Simulation summary

With HISS, we obtain for an interstitial O2 molecule in amorphous In-Ga oxide (In:Ga = 3:1) (mean over sites beside voids) (remark: a learned potential made the glass; not checked against measurements, and a related check on crystals missed) a (0/-2) thermodynamic transition level below the conduction band edge of 0.90 eV, a (0/-1) thermodynamic transition level below the conduction band edge of 1.15 eV and a (-1/-2) thermodynamic transition level below the conduction band edge of 0.69 eV.